rev-vdW-DF2 predicts that Y2CBrCl (space group Cm) (R3m configuration) has a total energy with respect to the P1-ordered phase of 0.925 meV/atom. PBEsol gives NaGaCl3Br (space group Cm) (ordered Cm structure with 44% unlike-atom pairs) a total energy with respect to the P1-ordered phase of -1.015 meV/atom.